{"compound": "the reaction cyclo[CH(SiCl)CHCHCHCH]* → (Cp)* + SiCl* on Si-terminated NbSi2(10-12)", "method": "RPBE//rev-vdW-DF2", "remark": "the barrier may be too low, as DFT didn't follow the whole path", "activation barrier from the adsorbed reactant [eV]": 0.37}
{"compound": "the gas-phase dissociative electron attachment e⁻ + MoBr2(CO) → MoBr2⁻ + CO", "method": "PBE0-D3(BJ)//ωB97X-D3(BJ)", "remark": "not checked against measurements", "thermochemical threshold energy at 0 K [eV]": -1.34}
{"compound": "4H-SiC", "system": "complex formed by a C-site vacancy and H in an interstitial position, 4H polytype, charge 0, Cs symmetry, local vibrational mode: the highest of 2, mainly a stretch of Si-H", "method": "RPBE at r2SCAN's lattice", "remark": "rough, as the stretch pulls hard on its neighbours", "harmonic wavenumber (96-site cell, one k-point) [cm-1]": 1413}
{"compound": "Cl on O's site in amorphous In-Ga-Zn oxide (In:Ga:Zn = 1:1:4)", "system": "at an O site originally bonded to Zn at 1.91 Å, Zn at 1.92 Å, In at 2.08 Å, Fermi level at the conduction band minimum, against ½Cl2 and ½O2", "method": "DD-PBE0", "remark": "a learned potential made the glass; not checked against measurements; one site in one model", "formation energy (charge +1) [eV]": 1.22}
{"compound": "LaHg3", "space_group": "P63/mmc, hexagonal", "system": "crystal structure from r2SCAN", "method": "r2SCAN + SOC", "product ρλ of resistivity and mean free path (constant mean free path, along a) [×10⁻¹⁶ Ω m²]": 16.5, "product ρλ of resistivity and mean free path (constant mean free path, along c) [×10⁻¹⁶ Ω m²]": 16.5, "product ρλ of resistivity and mean free path (constant mean free path, from the conductivity's mean over directions) [×10⁻¹⁶ Ω m²]": 16.5}
{"compound": "NH2/NH-terminated β-Si3N4(0001) with 6.0 NH2 nm⁻² and 6.0 NH nm⁻²", "system": "O atom (in C12H27HfO3; bonded to C and Hf; accepting an H bond from N; one of 3 alike) of the adsorbed product of the step N-H* + Hf(OtBu)4 → N-Hf(OtBu)3* + tBuOH, adsorbate coverage of 0.67 per nm²", "method": "HSE06 ΔSCF on r2SCAN+rVV10 geometries", "remark": "not checked against measurements; the product may have lower forms", "core-level O 1s binding-energy shift (relative to O bonded to C and Hf in gaseous Hf(OtBu)4) [eV]": -1.34}
{"compound": "bare W(110)", "system": "surface W atom (bonded to 10 W, and to O, C and W of the adsorbate; 0.2 Å above the adsorbate-free surface's top heavy atom) beside the adsorbed product of the step W(CO)6 → W(CO)5* + CO*, coverage 0.88 per nm²", "method": "PBEsol ΔSCF on r2SCAN+rVV10 geometries", "remark": "its lab check passed, but had no case like this; the product may have lower forms", "core-level W 4f7/2 binding energy (from the Fermi level, calibrated to one measured line) [eV]": 31.43, "core-level W 4f7/2 binding-energy shift (relative to the substrate's own line) [eV]": 0.04}
{"compound": "amorphous HfO2 surface bearing 6.7 OH groups per nm²", "system": "dichlorobis(cyclopentadienyl)hafnium adsorbed on a full inhibitor layer of butanethiol (bound by BuSH + OH* → C4H9S* + H2O; 3.3 per nm²), less one molecule per cell,, surface cell area 1.19 nm²", "method": "transition-state theory on HSE06-D3(BJ)//r2SCAN+rVV10", "remark": "not checked against measurements; one patch of a glass that a learned potential made; with estimated vibrations", "Arrhenius activation energy of molecular desorption (250 °C) [eV]": 0.82, "log10 of the rate constant of molecular desorption in s⁻¹ (150 °C)": 7.9, "log10 of the rate constant of molecular desorption in s⁻¹ (250 °C)": 9.8, "log10 of the rate constant of molecular desorption in s⁻¹ (350 °C)": 11.0}
{"compound": "bilayer of PtSSe (S-Pt-Se from the bottom) on H-MoTe2 in AbA AcB stacking", "system": "bottom-up stacking notation, uppercase anions, strained into a commensurate 1×1 cell", "method": "rev-vdW-DF2", "remark": "not checked against measurements", "electrostatic potential step (vacuum above minus below) [mV]": 483.1}
{"compound": "MoOCl4 adsorbate on TiN(111) capped with a saturated NH layer in place of the next N layer", "system": "associative (non-dissociative) adsorption at 1.08 nm⁻²", "method": "r2SCAN+rVV10", "remark": "an idealized termination", "shortest hydrogen bond (N-H···Cl, from the surface's H to the acceptor) [Å]": 2.46, "largest change in Mo-Cl bond length on adsorption [Å]": 0.078, "largest change in Mo-O bond length on adsorption [Å]": -0.007}
{"compound": "substitutional Ir on the Ta site in amorphous Ta50N32O18", "system": "sample mean, one value per site", "method": "PBEsol on r2SCAN geometries", "remark": "not checked against measurements; a learned potential made the glass; some hops differ from the host atom's; sites were chosen for an easy hop of the host's atom", "binding energy to a neighbouring Ta vacancy (positive if they attract) [eV]": 0.23}
{"compound": "α-quartz SiO2", "system": "Zr-for-Si substitution, charge -1, spin 1/2, about C2 symmetry, nucleus: Si with 4 O at 1.58 to 1.63 Å, 3.21 Å from the atom with the most spin, mean of 2 alike", "method": "DD-PBE0 on HSE06 geometries", "remark": "a lower, rearranged state exists; the isotropic part lacks core polarization", "isotropic ²⁹Si hyperfine coupling a [MHz]": -0.21, "axial ²⁹Si hyperfine coupling b (A∥ = a + 2b) [MHz]": 0.31}
{"compound": "gas-phase dissociation InCpMe2 → InMe2 + Cp", "method": "ωB97M-V//ωB97X-D3(BJ)", "remark": "not checked against measurements", "bond dissociation energy at 0 K [eV]": 2.58}
{"compound": "Al", "space_group": "Fm-3m", "system": "Ag on Al's site next to a vacancy of Al, in the lowest form on its migration path", "method": "RPBE", "remark": "the same calculation in PBEsol missed its lab check", "relaxation volume [Å³]": -3.4}
{"compound": "gas-phase dissociative electron attachment e⁻ + Rh(EtCp)(CO) → Rh(CO) + EtCp⁻", "method": "ωB97M-V//ωB97X-D3(BJ)", "remark": "not checked against measurements; a ground state's spin is unsure", "thermochemical threshold energy at 0 K [eV]": 1.20}
{"compound": "MoP", "space_group": "P-6m2, hexagonal", "system": "unsupported (10-10) film with a thickness of 1.12 nm, made, [0001] transport at 300 K, asymmetrically terminated film of 8 atomic planes, P-terminated top side decorated with ordered N adatoms at an areal density of 9.7 nm⁻²", "method": "DFT-r2SCAN", "remark": "not checked against measurements; the adsorbed layer is unstable against desorbing as molecules", "ballistic conductance per width (Fermi level shifted by -0.2 eV) [G₀/nm]": 10.3, "ballistic conductance per width (Fermi level shifted by -0.1 eV) [G₀/nm]": 10.3, "ballistic conductance per width (Fermi level shifted by +0.1 eV) [G₀/nm]": 8.60, "ballistic conductance per width (Fermi level shifted by +0.2 eV) [G₀/nm]": 8.60}
{"compound": "C at a subsurface interstitial site of Rh(111)", "system": "1.8 C atoms/nm², lowest-energy site within 2.15 Å below the surface", "method": "RPBE on rescaled rev-vdW-DF2 geometries", "remark": "the same calculation in rev-vdW-DF2 missed its lab check on pure metals", "absorption energy (C taken from gaseous CH4 minus 2 H2, negative if exothermic) [eV]": 1.95, "energy relative to C on the surface [eV]": 0.28}
{"compound": "gas-phase ion-pair formation e⁻ + Ti(NH2)2(NMe2)2 → Ti(NH2)2(NMe2)⁺ + NMe2⁻ + e⁻", "method": "B2GP-PLYP-D3(BJ)//ωB97X-D3(BJ)", "remark": "not checked against measurements", "thermochemical threshold energy at 0 K [eV]": 8.84}
{"compound": "oxygen interstitial close to the amorphous Al2O3/amorphous InGaZnO4 interface", "system": "2.3 Å inside a-InGaZnO4 from interface 1, coordinated by 2 O (q = +2) or by 2 Ga and 1 Zn (q = -2), EF = EV of a-InGaZnO4, O2 molecule reference", "method": "HISS", "remark": "one site in one model; includes a wider rearrangement of the stack; not checked against measurements", "formation energy (charge +2) [eV]": -2.13}
{"compound": "CuAl2", "space_group": "I4/mcm, tetragonal", "system": "Pd-for-Cu substitution", "method": "PBEsol on r2SCAN geometries", "remark": "not checked against measurements", "solution energy (against bulk Pd and bulk Cu) [eV]": -1.15}
{"compound": "gaseous Al(OiPr)2", "system": "name: diisopropoxoaluminium", "method": "ωB97M-V//ωB97X-D3(BJ)", "remark": "not checked against measurements", "vertical ionization energy [eV]": 7.70, "adiabatic ionization energy (the cation is rearranged) [eV]": 6.35, "vertical electron affinity [eV]": 1.15, "adiabatic electron affinity [eV]": 1.67, "anion vertical detachment energy [eV]": 2.06}
{"compound": "Ge_Si defect 4.6 Å beneath the Si/Ti-terminated (131) surface of C54 TiSi2", "system": "a < b < c setting", "method": "r2SCAN+rVV10 on rescaled rev-vdW-DF2 geometries", "remark": "the same calculation in rev-vdW-DF2 missed its lab check on pure metals", "substitution energy (Ge taken from solid Ge, Si returned to solid Si) [eV]": 0.26}
{"compound": "gaseous InBr3(PMe3)", "system": "name: tribromo(trimethylphosphine)indium", "method": "ωB97X-D3(BJ)", "Hirshfeld charge on the In atom [e]": 0.37, "Hirshfeld charge on each Br atom [e]": -0.27, "Hirshfeld charge on the trimethylphosphine ligand [e]": 0.45}
{"compound": "low-density non-crystalline InGaZnO4 (mass density 5.53 g/cm³)", "system": "In atom (neighbours O at 2.05, 2.11, 2.16, 2.18, 2.24 and 2.36 Å; nearest metal Zn at 2.98 Å; 4.3 Å from the defect) at interstitial H (charge 0; as H on metal; nearest metals Zn at 1.8 Å, Zn at 1.8 Å, Zn at 3.4 Å, Zn at 3.4 Å and Ga at 3.5 Å)", "method": "HSE06 on r2SCAN geometries", "remark": "a learned potential made the glass; this method's Ga and In couplings were 30 to 70% too small in two measured radicals; the isotropic part lacks core polarization; this form is never the stable one in HSE06", "isotropic ¹¹⁵In hyperfine coupling [MHz]": -19.8, "principal ¹¹⁵In hyperfine value (smallest in size) [MHz]": -17.1, "principal ¹¹⁵In hyperfine value (middle in size) [MHz]": -21.0, "principal ¹¹⁵In hyperfine value (largest in size) [MHz]": -21.2}
{"compound": "the reaction CH3C(CH2)CH3* → CH3C(CH)CH3* + H* on Cu(111)", "method": "harmonic transition-state theory on rev-vdW-DF2", "remark": "this method missed its lab check on barriers", "log10 of the forward rate constant in s⁻¹ (200 °C)": -1.5, "log10 of the forward rate constant in s⁻¹ (300 °C)": 1.0, "log10 of the forward rate constant in s⁻¹ (400 °C)": 2.7, "log10 of the backward rate constant in s⁻¹ (300 °C, per site at unit coverages)": 6.3, "log10 of the reaction probability per collision from the gas (300 °C)": -10.7}
{"compound": "substrate-free HfO2 film 6 cation layers thick, cut parallel to the (-111) plane of the monoclinic P21/c crystal", "system": "bare, doped with 1 Zr for Hf per 44 Å² cell, dopants in the outermost cation layer", "method": "r2SCAN on r2SCAN+rVV10 geometries", "remark": "not checked against measurements", "solution energy (taking up monoclinic ZrO2 and giving off monoclinic HfO2) [eV per Zr]": -0.143, "change on doping in the vacuum-level step (face near the dopants minus far face) [eV]": -0.05}
{"compound": "amorphous In-Zn oxide (In:Zn = 1:1)", "system": "Zn atom (bonded to 4 O; 2.49 Å from the defect) at an O vacancy (charge +2; the missing O was bonded to 3 In and 1 Zn; nearest metals In at 2.1 Å, Zn at 2.5 Å, In at 2.6 Å, In at 2.6 Å and In at 3.5 Å)", "method": "LAK on r2SCAN geometries", "remark": "such values missed their lab check; a learned potential made the glass; includes a lasting rearrangement of the glass", "quadrupole coupling C_Q of ⁶⁷Zn [MHz]": 38.8}
{"compound": "gas-phase dissociative electron attachment e⁻ + Ru(CO)2(CNMe) → Ru(CO)2⁻ + CNMe", "system": "CNMe: methyl isocyanide", "method": "B2GP-PLYP-D3(BJ)//ωB97X-D3(BJ)", "remark": "not checked against measurements", "thermochemical threshold energy at 0 K [eV]": 0.64}
{"compound": "amorphous W4N with one added Sn atom", "system": "relaxed from the largest voids, site-averaged", "method": "PBEsol on r2SCAN geometries", "remark": "the same calculation in r2SCAN missed its lab check; a learned potential made the glass; other atoms move most in some hops; single hops understate the barrier to diffusion", "barrier of the easiest single hop [eV]": 2.26, "solution energy at the easiest hop's saddle (against bulk Sn) [eV]": 4.18}
{"compound": "the gas-phase dissociative ionization e⁻ + ZrH3Cl → ZrH3 + Cl⁺ + 2 e⁻", "method": "r2SCAN-D4//ωB97X-D3(BJ)", "remark": "not checked against measurements", "thermochemical threshold energy at 0 K [eV]": 18.33}
{"compound": "substitutional N on the O site in amorphous In-Ga-O (In:Ga = 1:2)", "system": "at an O site with original Ga–O bond lengths of 1.86, 1.87 and 2.06 Å", "method": "DFT-r2SCAN", "remark": "a learned potential made the glass; not checked against measurements, and a related check on crystals missed; one site in one model", "reaction energy of filling the O vacancy (negative if favourable) (from ½N2, charge 0 when empty and -1 when filled, Fermi level at the conduction band minimum) [eV]": -0.14, "reaction energy of filling the O vacancy (negative if favourable) (from ½N2, charge +2 when empty and -1 when filled, Fermi level at the conduction band minimum) [eV]": 0.53}
{"compound": "sinoite (Si2N2O)", "system": "complex formed by a F-for-O substitution and a F-for-O substitution, charge 0, atom: F with 1 Si at 1.75 Å, part of the defect", "method": "DFT-r2SCAN", "Bader charge of F (ground state) [e]": -0.89}